Computed values

formula & case & method & remark & stable charge across the gap of amorphous InGa3Zn2O8 [e] \\
\hline
a-Al$_{2}$O$_{3}$/a-InGa$_{3}$Zn$_{2}$O$_{8}$ interface with a nearby oxygen vacancy & 0.8 Å deep in the a-InGa$_{3}$Zn$_{2}$O$_{8}$ layer measured from interface 2, bonded to 1 Al and 2 Ga & DFT-r2SCAN & one site in one model; shallow levels aren't counted; a lower structure may be missing & 2 \\
vacant O site with H and F introduced, near the interface of amorphous HfO$_{2}$ on amorphous InGa$_{3}$Zn$_{2}$O$_{8}$ & distance from interface 1 into the amorphous InGa$_{3}$Zn$_{2}$O$_{8}$: 0.7 Å & DFT-r2SCAN & one site in one model; shallow levels aren't counted & 2 \\